Simulation summary

regular Ga-O bond in the near-interface region of Al$_{2}$O$_{3}$ on the (0001) surface of Al$_{0.25}$Ga$_{0.75}$N, 0.1 Å into the amorphous Al2O3 from interface 1, the Ga face, (0001), of Al0.25Ga0.75N against Al2O3, total charge 0, reaction: Ga-O + H2 → Ga-H + H-O by r2SCAN (remark: one path at one site in one model; not checked against measurements) → forward barrier height 1.01 eV, E$_{a}$,rev 0.46 eV, total-energy change from initial to final state 0.55 eV
AlSb(110) surface without adsorbates, reaction Si2H6(g) → SiH3* + SiH3* (dissociative adsorption; SiH3 goes to the Sb atom and SiH3 to the Al atom) at two bonded surface atoms (bare Al and bare Sb), 1.61 nm² surface cell by r²SCAN+rVV10 (remark: this method missed its lab check on barriers) → activation barrier from the adsorbed state 1.43 eV, E$_{TS}$ relative to separated reactants 0.76 eV, E$_{a}$,rev 1.62 eV, ΔE‡_overall, largest rise from any state to a subsequent one 1.43 eV